DFT results

According to DFT-HSE06, tetragonal copper gold gallium telluride CuAuGa<sub>2</sub>Te<sub>4</sub> (I-42m) has a calculated least direct gap of 0.37 eV, a calculated band gap with spin-orbit coupling of 0.13 eV and a calculated least direct gap with spin-orbit coupling of 0.13 eV.
According to DFT-HSE06, BaCaTaN3 (Cmcm) has a calculated least direct gap of 3.02 eV, a calculated band gap with spin-orbit coupling of 2.96 eV and a calculated least direct gap with spin-orbit coupling of 3.01 eV.
At the DFT-r2SCAN level, LaNpO4(OH)2 (P-1) shows a calculated least direct gap of 1.49 eV and a calculated band gap with spin-orbit coupling of 1.23 eV.
According to DFT-HSE06, Li2CdSiS4 (Pmn21) has a calculated least direct gap of 3.89 eV and a calculated band gap with spin-orbit coupling of 3.87 eV. When Li2CdSiS4 (Pmn21) is measured, the band gap is 3.76 eV (orthorhombic).
At the DFT-HSE06 level, cubic Na<sub>4</sub>Br<sub>3</sub>Cl (Pm-3m) shows a calculated least direct gap of 5.73 eV, a calculated band gap with spin-orbit coupling of 5.56 eV and a calculated least direct gap with spin-orbit coupling of 5.56 eV.
According to DFT-HSE06, rhombohedral Ag<sub>6</sub>Se<sub>2</sub>ClF (R3) has a calculated least direct gap of 1.64 eV and a calculated band gap with spin-orbit coupling of 1.01 eV.
According to DFT-HSE06, monoclinic strontium neodymium protactinium sulfide Sr<sub>2</sub>NdPaS<sub>6</sub> (P2<sub>1</sub>/c) (remark: 4f levels left out) has a calculated least direct gap of 3.16 eV, a calculated band gap with spin-orbit coupling of 2.92 eV and a calculated least direct gap with spin-orbit coupling of 2.92 eV.
At the DFT-HSE06 level, orthorhombic Pb<sub>2</sub>In<sub>2</sub>Si<sub>2</sub>O<sub>9</sub> (Pna2<sub>1</sub>) shows a calculated least direct gap of 4.54 eV, a calculated band gap with spin-orbit coupling of 4.34 eV and a calculated least direct gap with spin-orbit coupling of 4.34 eV.
At the DFT-r2SCAN level, Li3BN2 (I41/amd) shows a calculated least direct gap of 3.85 eV.
According to DFT-HSE06, Ba4Ge3S9Cl2 (P63) has a calculated least direct gap of 3.82 eV and a calculated band gap with spin-orbit coupling of 3.77 eV. Measurements on it find a band gap of 2.91 eV (hexagonal).
At the GW (G0W0@r2SCAN) level, rankinite (Ca<sub>3</sub>Si<sub>2</sub>O<sub>7</sub>) shows a calculated least direct gap of 7.42 eV, a quasiparticle weight at valence top of 0.80 and a quasiparticle weight at conduction bottom of 0.87.
According to DFT-HSE06, orthorhombic silver vanadium oxide Ag<sub>3</sub>VO<sub>4</sub> (Pmn2<sub>1</sub>) has a calculated least direct gap of 2.26 eV and a calculated band gap with spin-orbit coupling of 2.23 eV.
At the DFT-HSE06 level, LiErSeS (R3m) (remark: 4f levels left out) shows a calculated least direct gap of 3.81 eV.
According to DFT-HSE06, AuAsTe2 (P2) has a calculated least direct gap of 1.11 eV, a calculated band gap with spin-orbit coupling of 0.87 eV and a calculated least direct gap with spin-orbit coupling of 1.10 eV.
At the DFT-r2SCAN level, trigonal barium scandium rhenium oxide BaScReO<sub>6</sub> (P312) shows a calculated least direct gap of 2.61 eV and a calculated band gap with spin-orbit coupling of 2.54 eV.
According to DFT-HSE06, orthorhombic strontium magnesium rhodium oxide Sr<sub>2</sub>MgRhO<sub>5</sub> (Cmc2<sub>1</sub>) has a calculated least direct gap of 1.61 eV.